First-principles data

compound; symmetry; case; functional; result
Ba2CeThAs4; Imma, orthorhombic; temperature: 300; Boltzmann equation in r2SCAN+rVV10; "r2SCAN BTE lattice thermal conductivity at 300 K, averaged over x, y and z 5.61 W/(m·K); worst-direction phonon thermal conductivity kph at 300 K (Boltzmann transport, r2SCAN) 5.25 W/(m·K); ratio of maximum to minimum directional lattice thermal conductivity at 300 K from the Boltzmann transport equation with the r2SCAN functional 1.17; mean relative spectral width of the phonon modes at 300 K from Boltzmann transport theory at the r²SCAN level 0.66 %; wave-like tunneling fraction of the lattice thermal conductivity at 300 K from the Boltzmann transport equation with r2SCAN 2.49 %"
ordered TaW0.5Mo1.5; P4mm, tetragonal; -; r²SCAN; enthalpy of formation -0.2 eV per atom